r2SCAN+rVV10 run on BCl3 on bare low-quartz SiO2(0001) with siloxane bridges, adsorbed as the whole molecule, 0.70 per square nanometre finished: smallest interatomic distance between non-bonded adsorbate B and surface O atoms = 3.00 Å, largest adsorption-induced change in B-Cl bond length = 0.004 Å